Formula & System & Functional & Remark & Electron affinity [eV] \\
\hline
ordered PbS$_{0.5}$Se$_{0.5}$ & 2D slab, -2% uniaxial strain in its plane, at right angles to a shortest lattice vector & HSE06@PBE & doubtful & 2.96 \\